Simulation summary

Task: estimate the r2SCAN result for an As dangling bond (backed by one As, one Ga and one In) with added NH2 near the interface of Al2O3 on As-terminated In0.5Ga0.5As(001) (0.9 Å into the In0.5Ga0.5As from interface 1, the upper As-terminated (001) face of In0.5Ga0.5As against Al2O3) (remark: one site in one model; the site was built around H, so may be tight; a lower structure may be missing; the passivant also bonds to other atoms; its depth differs with its charge; not checked against measurements).
Answer: passivation reaction energy (negative if exothermic) exchanging atoms with N2 molecules and H2 molecules at a Fermi level at mid-gap of In0.5Ga0.5As -1.25 eV and passivation reaction energy (negative if exothermic) from NH3, releasing 1/2 H2, Fermi level at mid-gap of In0.5Ga0.5As -0.26 eV

Q: What does r2SCAN ΔSCF on r2SCAN+rVV10 geometries give for a Cl atom (in Cl5Si2; bonded to Si; accepting an H bond from S; one of 5 alike) of the adsorbed product of the step S-H* + Si2Cl6 → S-Si(SiCl3)Cl2* + HCl (SiCl3 = trichlorosilyl) on zinc-blende ZnS(110), with one H2S for each top Zn, a third of them split into SH and H (coverage 0.82 per nm²) (remark: not checked against measurements; the surface is metastable, as it has a lower form; the product may have lower forms)?
A: The Cl 2p3/2 core-level shift (CLS) from the line of Cl bound to Si in gas-phase Si2Cl6 is -1.66 eV, the initial-state contribution to the Cl 2p3/2 core-level shift relative to Cl bonded to Si in gas-phase Si2Cl6 is -0.35 eV and the final-state component ΔE_final of the Cl 2p3/2 shift from Cl bonded to Si in Si2Cl6 gas is -1.31 eV.

Q: What does PBE0-D3(BJ)//ωB97X-D3(BJ) give for the gas-phase reaction Hf(MeCp)2(CH3)2 + SiH3OSiOSiH3 → Hf(Si(CH3)(OSiH3)2)(MeCp)2(CH3) (second reactant: a molecular model of a twofold Si, which is a silylene; surface modeled: silica) (remark: not checked against measurements)?
A: The Δ‡H at 298 K (singlet PES, referenced to separated reactants) is -26.6 kJ/mol.

Q: What does RPBE at r2SCAN's lattice give for a S substitutional on O (S_O) in alpha-quartz O2Si in P3_221 (charge +1, C1 symmetry)?
A: The average distance between the defect S atom and 2 neighboring Si atoms is 2.168 Å.

Task: estimate the rev-vdW-DF2 result for a parallel bilayer of GaSe-type AlSe on SnS2 in AbC CaaC stacking (sites lettered from the bottom, anions in capitals, strained to a common lattice) (remark: not checked against measurements; sensitive to the choice of valence shells).
Answer: energy relative to AbC AbbA stacking 76.47 meV per unit cell and vertical distance between the nearest atomic planes of adjacent layers 3.762 Å

Task: estimate the r2SCAN on r2SCAN+rVV10 geometries result for reacted F2 (split into 2 × F (on Hf)) on hydroxylated monoclinic HfO2(-111), with 2.3 terminal OH, 2.3 bridging OH and 2.3 H2O per nm² (coverage 0.76 per nm²) (remark: other products may be lower).
Answer: adsorbate-induced vacuum level shift relative to the adsorbate-free surface 0.27 eV

Q: What does harmonic transition-state theory on rev-vdW-DF2 give for HCOOH* → COOH* + H* on EtCp-precovered Ru(10-15) (1.8 EtCp/nm²) (1.69 nm² cell) (remark: this method missed its lab check on clean surfaces' barriers; an adsorbed state may be short-lived; the saddle is mainly another motion than the bond's breaking)?
A: The log10 kf(200 °C) in s⁻¹ is 11.8, the log10 kf(300 °C) in s⁻¹ is 12.0 and the log10 kf(400 °C) in s⁻¹ is 12.2.

Q: What does rev-vdW-DF2 give for the bond scission of adsorbed Al(CH3)F that gives AlF* and CH3* on the Al-terminated (100) surface of NiAl (remark: this method puts whole depositions too far uphill)?
A: The reaction energy for separately adsorbed reactants and products is -0.33 eV.